At the DFT (r2SCAN) level, Y substituting for Hf at the (110) twin boundary in monoclinic HfO2 (charge -1, one solute atom per 1.15 nm²) (remark: not checked against measurements; no finite-size charge correction) shows a segregation energy from a substitutional site in bulk HfO2 (negative if bound) (most stable site) of -0.50 eV.